Task: estimate the r2SCAN+rVV10 result for tetragonal BaPd$_2$Bi$_2$ intermetallic in I4/mmm.
Answer: states at the Fermi level per eV per atom of its element (Ba 5d) 0.39, states at the Fermi level per eV per atom of its element (Pd 4d) 0.26, states at the Fermi level per eV per atom of its element (Bi 6s) 0.035 and states at the Fermi level per eV per atom of its element (Bi 6p) 0.41